Computed values

| Compound | Case | Functional | Shortest bond length from As to the ligand's phosphoryl O [Å] | Longest bond length from As to the ligand's phosphoryl O [Å] | Shortest bond length from As to hydroxide [Å] | Longest bond length from As to hydroxide [Å] |
|---|---|---|---|---|---|---|
| [As(H2PO4)2(OH)4]⁻(aq) | octahedral, singlet, ligand bound by 2 phosphoryl O, protonated at phosphoryl O ×4; ligand, in any protonation state: phosphate | B3LYP-D4/C-PCM with no outer waters | 1.870 | 1.943 | 1.805 | 1.854 |